Computed values

PBE run on Li6CoCl8 (I4/mmm), Zn substituting for Li, 1 in 12 (remark: doubtful) finished: N(E) within ~0.4 eV of EF = 0.175 states/eV per atom, spin polarisation of the electronic states near the Fermi level = -99.99 %
optB88-vdW run on corundum-type Ti2O3 (R-3c) (remark: doubtful) finished: N(E) within ~0.4 eV of EF = 0.499 states/eV per atom
PBE run on Al5Mo (P-1, triclinic), V(Al) (q = 0) (next to 10 Al and 2 Mo), 36 atoms/cell finished: N(E) within ~0.4 eV of EF = 0.222 states/eV per atom
PBEsol run on ScCo3B2 (P6/mmm), C substituting for B, 25% C finished: N(E) within ~0.4 eV of EF = 0.521 states/eV per atom